Computed values

Calculations on the reaction Ni(CO)4* → Ni(CO)3* + CO* on Ni/Si-terminated NiSi(111) precovered with 2.6 H per nm² (periodic surface cell of 1.16 square nanometres) with harmonic transition-state theory on RPBE//rev-vdW-DF2 (remark: an adsorbed state may be short-lived; only an estimate, as no saddle converged; may be too fast, as any rise to the separated fragments isn't counted; the reactant is unbound in this method, so this means little) yield a base-10 logarithm of the forward reaction rate constant in s⁻¹ at 200 °C of 12.0, a base-10 logarithm of the forward reaction rate constant in s⁻¹ at 300 °C of 12.1 and a base-10 logarithm of the forward reaction rate constant in s⁻¹ at 400 °C of 12.1.
Calculations on the reaction Ru(chd)(CO)2* → Ru(chd)(CO)* + CO* on Al-terminated RuAl(100) (chd: 1,3-cyclohexadiene) with harmonic transition-state theory on optB88-vdW//rev-vdW-DF2 (remark: the same calculation in rev-vdW-DF2 missed its lab check on barriers) yield a base-10 logarithm of the forward reaction rate constant in s⁻¹ at 200 °C of -2.6, a base-10 logarithm of the forward reaction rate constant in s⁻¹ at 300 °C of 0.0, a base-10 logarithm of the forward reaction rate constant in s⁻¹ at 400 °C of 1.9 and a log10(k<sub>rev</sub>/s⁻¹) at 300 °C, per site at unit coverages of 3.6.
Calculations on the reaction Mo(N(CH3)2)* → Mo(CH3NCH2)* + H* on Si-terminated tetragonal MoSi2(112) with harmonic transition-state theory on rev-vdW-DF2 (remark: this method missed its lab check on barriers; the barrier may be too low, as DFT didn't follow the whole path) yield a base-10 logarithm of the forward reaction rate constant in s⁻¹ at 200 °C of 8.4, a base-10 logarithm of the forward reaction rate constant in s⁻¹ at 300 °C of 9.2, a base-10 logarithm of the forward reaction rate constant in s⁻¹ at 400 °C of 9.7 and a log10(k<sub>rev</sub>/s⁻¹) at 300 °C, per site at unit coverages of 6.7.
Calculations on the reaction between the adsorbates Al(CH<sub>3</sub>CH(CH<sub>2</sub>)CH<sub>3</sub>) and H that leaves one Al adatom and surface-bound CH<sub>3</sub>CH(CH<sub>3</sub>)CH<sub>3</sub> on IrAl(110) terminated by aluminum and iridium with harmonic transition-state theory on RPBE//rev-vdW-DF2 yield a base-10 logarithm of the per-site forward rate constant in s⁻¹ at 200 °C and unit coverages of -8.2, a base-10 logarithm of the per-site forward rate constant in s⁻¹ at 300 °C and unit coverages of -4.6, a base-10 logarithm of the per-site forward rate constant in s⁻¹ at 400 °C and unit coverages of -2.0 and a log10(k<sub>rev</sub>/s⁻¹) at 300 °C, per site at unit coverages of 4.1.
Calculations on CCHCHC(CH)CHC(a) → CCHCHC(C)CHC(a) + H(a) on the Ru(0001) facet with harmonic transition-state theory on optB88-vdW//rev-vdW-DF2 (remark: the same calculation in rev-vdW-DF2 missed its lab check on barriers) yield a base-10 logarithm of the forward reaction rate constant in s⁻¹ at 200 °C of 11.2, a base-10 logarithm of the forward reaction rate constant in s⁻¹ at 300 °C of 11.6, a base-10 logarithm of the forward reaction rate constant in s⁻¹ at 400 °C of 12.0 and a log10(k<sub>rev</sub>/s⁻¹) at 300 °C, per site at unit coverages of 9.3.
Calculations on the reaction H<sub>2</sub>* → 2 H* on Al-terminated Al<sub>3</sub>Ta(110) with harmonic transition-state theory on RPBE//rev-vdW-DF2 yield a base-10 logarithm of the forward reaction rate constant in s⁻¹ at 200 °C of -0.6, a base-10 logarithm of the forward reaction rate constant in s⁻¹ at 300 °C of 1.2, a base-10 logarithm of the forward reaction rate constant in s⁻¹ at 400 °C of 2.5, a log10(k<sub>rev</sub>/s⁻¹) at 300 °C, per site at unit coverages of 6.5 and a log10 of the reaction probability per incident gas molecule at 300 °C of -10.9.
With harmonic transition-state theory on optB88-vdW//rev-vdW-DF2, we obtain for SiH<sub>2</sub>(CH<sub>3</sub>)<sub>2</sub>* dissociation into SiH<sub>2</sub>CH<sub>3</sub>* and CH<sub>3</sub>* on Co(0001) (remark: the same calculation in rev-vdW-DF2 missed its lab check on barriers; the path may rise further; it probably has a faster way to split; only an estimate, as no saddle converged; further bonds break past the saddle) a base-10 logarithm of the forward reaction rate constant in s⁻¹ at 200 °C of 11.5, a base-10 logarithm of the forward reaction rate constant in s⁻¹ at 300 °C of 11.6, a base-10 logarithm of the forward reaction rate constant in s⁻¹ at 400 °C of 11.7, a log10(k<sub>rev</sub>/s⁻¹) at 300 °C, per site at unit coverages of 2.0 and a log10 of the reaction probability per incident gas molecule at 300 °C of -0.4.
Calculations on the reaction NiO(acac)* → Ni(acac)* + O* on Ni(111) (acac: acetylacetonate) with harmonic transition-state theory on optB88-vdW//rev-vdW-DF2 (remark: the same calculation in rev-vdW-DF2 missed its lab check on barriers) yield a base-10 logarithm of the forward reaction rate constant in s⁻¹ at 200 °C of 10.0, a base-10 logarithm of the forward reaction rate constant in s⁻¹ at 300 °C of 10.5, a base-10 logarithm of the forward reaction rate constant in s⁻¹ at 400 °C of 10.9 and a log10(k<sub>rev</sub>/s⁻¹) at 300 °C, per site at unit coverages of 10.5.